Calculated properties

Sn2Pb2Au [Aea2] by DFT (PBE) → density of states within about 0.2 eV of the Fermi level 0.495 states/eV per atom
YGe3 [Cmcm] by DFT (PBEsol) → density of states within about 0.2 eV of the Fermi level 0.321 states/eV per atom